At the r²SCAN+rVV10 level, orthorhombic antipolar Hf0.5Zr0.5O2 (space group No. 61, Pbca) containing scandium on 18.8% of its cation sites and charge-balancing oxygen vacancies on 4.69% of its O sites (stress-free, one quasi-random Hf13Zr13Sc6O61 cell) shows an effective coordination number (ECN) of O of 3.5 and an average bond length of O of 2.136 angstrom.

At the r²SCAN level, the P_i defect in α-Al2O3 (space group R-3c) shows a net atomic charge of P from Bader analysis, defect charge state +5 of 3.71 e, a net atomic charge of P from Bader analysis, defect charge state +4 of 2.83 e, a net atomic charge of P from Bader analysis, defect charge state +3 of 2.33 e, a net atomic charge of P from Bader analysis, defect charge state +1 of 0.65 e, a net atomic charge of P from Bader analysis, defect charge state -1 of -0.87 e and a net atomic charge of P from Bader analysis, defect charge state -3 of -2.27 e.

At the r²SCAN level, an O atom (bonded to 1 Ga and 3 Zn; 3.66 Å from the defect) at an O vacancy holding two H (charge 0; as two H on metals; the missing O was bonded to 2 Ga and 1 Zn; nearest metals Ga at 1.8 Å, Zn at 2.0 Å, Zn at 2.5 Å, Zn at 2.6 Å and Zn at 3.5 Å) in amorphous gallium zinc oxide with an atomic Ga:Zn ratio of 1:2 (remark: such values missed their lab check; a learned potential made the glass; includes a lasting rearrangement of the glass; the sign means little, as η is near 1) shows a ¹⁷O quadrupole coupling constant (C_Q) of -3.04 MHz and an electric field gradient asymmetry parameter of 0.92.

At the RPBE//rev-vdW-DF2 level, the reaction 5 Al(N(CH3)2)3(g) + TiCpCl3(g) → TiAl2(s) + 3 AlCl(g) + 15 CH3NCH2(g) + 5/2 C2H2(g) + 15/2 H2(g) (remark: this method missed its lab check, putting depositions too far uphill) shows a reaction energy (electronic) of 26.49 eV, a reaction free energy at 200 °C with each gas at 1 bar of 7.41 eV, a reaction free energy at 300 °C with each gas at 1 bar of 4.06 eV and a reaction free energy at 400 °C with each gas at 1 bar of 0.70 eV.

According to B2GP-PLYP-D3(BJ)//ωB97X-D3(BJ), the gas-phase dissociative ionization e⁻ + Et2S2 → CH3CH2SS + C2H5⁺ + 2 e⁻ (parent molecule: diethyl disulfide) (remark: not checked against measurements) has an E_th (thermochemical, 0 K) of 10.46 eV.

At the LAK on r²SCAN geometries level, an O atom (bonded to 3 In and 1 Zn at 2.15 to 2.22 Å) in amorphous In-Zn oxide (In:Zn = 1:1) (defect-free, quenched sample 4) (remark: such values missed their lab check; a learned potential made the glass) shows a ¹⁷O quadrupole coupling constant (C_Q) of 1.55 MHz.

According to ωB97X-D3(BJ), gaseous RhO⁺ (triplet, cation of: rhodium monoxide) has a net atomic charge of rhodium in the Hirshfeld scheme of 1.05 e, a net atomic charge of oxygen in the Hirshfeld scheme of -0.05 e, a spin population (Hirshfeld) of the rhodium atom of 1.07 and a spin population (Hirshfeld) of the oxygen atom of 0.93.

At the rev-vdW-DF2 level, an ordered monolayer of the thiol C2H6S (R-SH → RS* + H*, R = ethyl, H* on a surface anion) on bare monoclinic HfO2(001) (3.79 molecules per nm², 1 per cell) (remark: this kind of calculation missed its lab check) shows an adlayer thickness from the outermost atom of the uncoated surface to that of the adsorbates, disregarding hydrogen of 3.2 angstrom.

According to r²SCAN + T-matrix and Boltzmann transport, the Si_i defect in BN (space group F-43m) (neutral, 1e20 defects/cm³) (remark: this method missed its lab check) has a lattice thermal conductivity at 300 K with defect scattering from force-constant changes only (defect mass neglected) of 257 W/(m K).

At the r²SCAN-D4/SMD//B3LYP-D4 level, the aqueous cleavage of the Si-Cl bond of Si(SiH3)3-Cl (a cluster model of silicon after a halogen's etch) by water (helped by F⁻) (3 further explicit waters, etchant at 1 mol/L, direct path with no adduct) (remark: this method missed its lab check) shows a Gibbs free energy of the reactant complex relative to the separated reactants at 25 °C of 27.9 kJ/mol and a Gibbs free energy change from the separated reactants to the product complex at 25 °C of -22.8 kJ/mol.

According to LDA, SrHfO3 (perovskite, 8 f.u. cell, 1 Ga in place of Hf, 1 F in place of O) (lowest arrangement found, stress-free, space group P1, pseudocubic axes a ≤ b ≤ c) (remark: not checked against measurements) has a lattice constant a of 4.012 angstrom, a cell parameter along the b axis of 4.013 angstrom, a unit cell parameter c of 4.032 angstrom, a volume per f.u. of 64.92 Å3, an average bond angle at anions shared by neighboring octahedra of 156.5 degrees and a greatest deviation of any interaxial angle from 90° of 0.3 degrees.

At the GGA-PBEsol level, wz-Al0.83Sc0.17N with a cation-site Lu concentration of 2.08% (stress-free, one quasi-random Al39Sc8LuN48 cell, uniform polarization reversal through the layered hexagonal structure) (remark: the same calculation in r2SCAN+rVV10 missed its lab check; real films switch at far lower fields) shows an intrinsic switching field from the maximum slope of the energy path, forward of 16.8 MV/cm and a backward-switching intrinsic E_c, from the steepest gradient of the energy–polarization path of 17.0 MV/cm.

According to HSE06-D3(BJ)//r²SCAN+rVV10, the reaction Si-H* + SiHCl3 → Si-SiHCl2* + HCl on H/Si(110) (1 H on each first-layer Si) (1.25 nm² cell) (remark: not checked against measurements) has a ΔE_r for forming the adsorbed products from the non-interacting reactants of 0.30 eV, a net reaction energy with reactants and products at infinite separation of 0.55 eV, a reaction energy between isolated reactants and isolated products, surface annealed of 0.44 eV and a by-product desorption energy of 0.25 eV.

According to transition-state theory on rev-vdW-DF2//r²SCAN+rVV10, tricarbonyl(trimethylenemethane)ruthenium adsorbed on a full inhibitor layer of trimethoxy(propyl)silane (bound by Si(nPr)(OMe)3 + H* → SiC5H13O2* + CH4O; 2.0 per nm²) on amorphous TiO2 with 4.1 OH per 100 Å² of surface (1.46 nm² cell) (remark: not checked against measurements; one patch of a glass that a learned potential made; with estimated vibrations) has an Arrhenius activation energy for molecular desorption (250 °C) of 0.47 eV, a base-10 logarithm of the rate constant for desorption of the intact molecule in s⁻¹ at 150 °C of 11.9 and a base-10 logarithm of the rate constant for desorption of the intact molecule in s⁻¹ at 250 °C of 13.0.

According to rev-vdW-DF2, NiO(CH2CHCH2)(ads) on Ni(111) has a longest carbon-carbon bond length in the adsorbate of 1.49 angstrom and a Ni-O bond length of the adsorbed species of 1.85 angstrom.

According to r²SCAN, GaN (space group P63mc) (wurtzite structure, in compression along [2-1-10], other stresses relaxed) (remark: past the first instability in r2SCAN) has a strain energy at 26.8% compressive strain of 1324.5 meV/atom and a strain energy at 27.4% compressive strain of 1400.6 meV/atom.